Calculations on the initial uptake of HfCl4 with no inhibitor on Si(100)-(2×1), with one NH2 and one H on each dimer, and every NH2 on the same side of the row versus amorphous SiO2 with 4.1 OH per nm² (partial pressure of the precursor: 10 Pa) with transition-state theory on rev-vdW-DF2//r2SCAN+rVV10 (no better than guessing on published processes) (remark: this method missed its lab check on sticking probabilities; first steps on ideal surfaces, not a film's selectivity; one patch of a glass that a learned potential made; the limits are for a further step that takes 1 s or no time; the slab has a lower form; this approach missed its lab check on selectivity; uptake on nitrided Si is rough) yield a decimal logarithm of the nitrided Si over SiO2 uptake rate ratio, lower bound, at 150 °C of -2.1 and an upper limit on the log10 ratio of the uptake rate on nitrided Si to that on SiO2 at 150 °C of 0.1.